DFT results

MnRuRhZn (F4̄3m), 99Ru Mössbauer effect by DFT (r2SCAN) → Ru isomer shift δ (vs. Ru metal) -0.35 mm/s, ruthenium nuclear quadrupole coupling e²Qq -0.09 mm/s, EFG Vzz (Ru) -1.19 ×10²¹ V/m², (Vxx − Vyy)/Vzz at the Ru site 0.00
TaPt9Zn2 (P4/mmm) by DFT (r2SCAN) → real part of the relative permittivity at 633 nm 10, imaginary part of the dielectric constant at a wavelength of 633 nm 41
Y₂MgPd₄Ga₃ (P4̄m2) by DFT (r2SCAN) → NN Pd–Ga separation 2.48 angstrom, NN Mg–Pd separation 2.64 angstrom, NN Y–Pd separation 3.10 angstrom
KPuN2 (R-3m) by DFT (r2SCAN) → R at λ = 450 nm 26 %, R at λ = 550 nm 18 %, R at λ = 633 nm 16 %, R at λ = 650 nm 16 %